Computed values

crystal & space group & theory & result & lab value \\
\hline
MgHgPb & F-43m & DFT (r2SCAN) & density 8.47 g/cm³; energy above competing phases 203 meV/atom; cohesive energy 1.61 eV/atom; states at Fermi level 0.25 per eV per atom & - \\
AgSnBSe4 & I-4 & r2SCAN+rVV10 & density 5.29 g/cm³; energy above competing phases 31 meV/atom; cohesive energy 3.65 eV/atom & - \\
Pd2AgH2 & P3m1 & DFT (r2SCAN) & density 9.76 g/cm³; energy above competing phases 12 meV/atom; cohesive energy 3.23 eV/atom; states at Fermi level 0.25 per eV per atom & - \\
antiperovskite Ca3PbO & Pm-3m & DFT (r2SCAN) & density 5.04 g/cm³; cohesive energy 4.15 eV/atom & - \\
PbSnF6 & R-3 & DFT (PBEsol) & density 6.76 g/cm³ & - \\
Ba2Mg2SiAs4 & Ibam & DFT (r2SCAN) & density 4.50 g/cm³; cohesive energy 3.58 eV/atom & - \\
TiSnO4 & P2/c & DFT (PBEsol) & density 5.79 g/cm³ & - \\
RhIrBiSb & P3m1 & DFT (PBEsol) & density 13.00 g/cm³; states at Fermi level 0.56 per eV per atom & - \\
Zr3I2Br4 & Cm & vdW-DF-cx & density 5.88 g/cm³ & - \\
La5ThTl2 & P4/mmm & DFT (PBEsol) & density 9.13 g/cm³; states at Fermi level 1.44 per eV per atom & - \\
Li2Ti8O17 & C2/m & r2SCAN+rVV10 & density 3.23 g/cm³; energy above competing phases 58 meV/atom; cohesive energy 6.59 eV/atom & - \\
CuPdTe3 & R3m & optB86b-vdW & density 7.35 g/cm³; energy above competing phases 43 meV/atom; states at Fermi level 0.42 per eV per atom & - \\
LaHSe & P63/mmc & DFT (r2SCAN) & density 6.12 g/cm³; energy above competing phases -101 meV/atom; cohesive energy 4.69 eV/atom & - \\
CaAuSb & P63/mmc & r2SCAN+rVV10 & density 7.91 g/cm³; energy above competing phases 10 meV/atom; cohesive energy 3.84 eV/atom; states at Fermi level 0.039 per eV per atom & - \\
ordered In0.5Al0.5S & C2/c & r2SCAN+rVV10 & density 3.49 g/cm³; energy above competing phases 80 meV/atom; cohesive energy 4.07 eV/atom & - \\
OsPdAs4 & Fdd2 & DFT (PBEsol) & density 9.32 g/cm³ & - \\
Li2Mg2In & R-3m & DFT (PBE) & density 2.86 g/cm³; energy above competing phases 15 meV/atom; cohesive energy 1.89 eV/atom; states at Fermi level 0.24 per eV per atom & - \\
ordered Hf0.5Zr0.5O2 & P21 & DFT (r2SCAN) & density 8.20 g/cm³; energy above competing phases 19 meV/atom; cohesive energy 7.66 eV/atom & - \\
K2Sn2O3 & I213 & r2SCAN+rVV10 & density 4.26 g/cm³; energy above competing phases -50 meV/atom; cohesive energy 4.11 eV/atom & K2Sn2O3 (rhombohedral, R-3m): density 3.98 g/cm³ \\
Li4CuAlSi2 & P-4m2 & r2SCAN+rVV10 & density 2.74 g/cm³; cohesive energy 3.27 eV/atom; states at Fermi level 0.008 per eV per atom & - \\
Mg2ZnBN3 & P63/mmc & DFT (r2SCAN) & density 3.27 g/cm³; cohesive energy 4.50 eV/atom & - \\
W2ReFe2 & R-3m & DFT (r2SCAN) & density 15.55 g/cm³; energy above competing phases 146 meV/atom; cohesive energy 6.42 eV/atom; states at Fermi level 0.49 per eV per atom & - \\
CdTlSb & P4/nmm & DFT (r2SCAN) & density 7.97 g/cm³; energy above competing phases 35 meV/atom; cohesive energy 1.99 eV/atom; states at Fermi level 0.14 per eV per atom & - \\
NbAu2 & Immm & DFT (r2SCAN) & density 15.62 g/cm³; cohesive energy 4.55 eV/atom; states at Fermi level 0.403 per eV per atom & - \\